Simulation summary

Crystal & Symmetry & System & Method & Calculated gap between filled and empty levels [eV] \\
\hline
Sc$_{3}$InN$_{4}$ & P4/mmm, no. 123 & O replacing N ($\mathrm{O_{N}}$) (next to 6 Sc), 1 in every 16 substituted & r2SCAN meta-GGA & 0.000 \\